VZr2Ti in #216 (constrained to the TiNb2V lattice) was studied in r2SCAN meta-GGA, where its mean nearest-neighbour (NN) spacing equals 2.783 Å and its average of the 8 shortest interatomic distances from the Zr site equals 2.783 Å.
Within DFT (PBEsol), Cd3Hg3Se2Te2S2 in Cm is found to have a V/N of 29.1 Å^3/atom.
Within PET-OMat-S (machine-learned potential), AlGa5N4As2 in #156 (remark: without LO-TO splitting) is found to have a maximum zone-center phonon frequency (no LO-TO splitting) of 591 cm^-1.
Within rVV10, Pb3Sb2S4Te2 in #166 (remark: without LO-TO splitting) is found to have a maximum zone-center phonon frequency (no LO-TO splitting) of 229 cm^-1.
Ga2Al4Ca3 in #189 was studied in PBEsol+SOC (remark: doubtful), where its density of states within about 0.2 eV of the Fermi energy equals 0.387 states/eV per atom.
Within DFT-LDA, delafossite CoPdO2 (shear strain of +3.6% between the [11-20] and [1-100] directions) is found to have a density of states within about 0.2 eV of the Fermi energy of 0.258 states/eV per atom and an avg. Fermi velocity v_F of 3.443 10⁵ m/s.
Within GAM, HfZr2CN2 in Immm is found to have a ΔH_f of -0.85 eV/atom.
Hg3MgSeTe3 in #8 was studied in mBJ, where its directional harmonic mean hole mass ⟨1/m_h*⟩⁻¹ equals 0.164 m₀.
Within MACE-MPA-0 (machine-learned potential), Ni4YLa3 in #8 is found to have a V/N of 22.2 Å^3/atom.
Within r2SCAN meta-GGA, NiSc2As in #38 ((001)-plane biaxial strain: -3%, cell clamped out of plane) (remark: without LO-TO splitting) is found to have a maximum zone-center phonon frequency (no LO-TO splitting) of 295 cm^-1.
GaHg2Y3 in #123 was studied in DFT (PBEsol), where its density of states within about 0.2 eV of the Fermi energy equals 0.925 states/eV per atom, its isotropic shear modulus μ (Hill approximation) equals 30.56 GPa, its Young's modulus (Voigt–Reuss–Hill average) equals 80.48 GPa, its C11 equals 96.66 GPa, its C12 equals 59.04 GPa and its C13 equals 62.94 GPa.
WMo5H6 in #189 was studied in r²SCAN+SOC, where its ΔH_f equals 0.04 eV/atom.
Within r2SCAN meta-GGA, VZnAgS2O2 in #5 is found to have a V/N of 18.9 Å^3/atom.
Within HSE06 hybrid DFT, Y2ZnTiO6 in R-3 is found to have a V/N of 11.6 Å^3/atom.
AlGa3P3Sb in #160 (constrained to the Ga3AlAs3Sb lattice) was studied in DFT (PBEsol) (remark: without LO-TO splitting), where its maximum zone-center phonon frequency (no LO-TO splitting) equals 361 cm^-1.
Within HSE06 hybrid DFT, Zn2AuCa2 in #71 is found to have a lowest Γ-point phonon frequency excluding acoustic modes (imaginary reported as negative) of 55.86 cm^-1.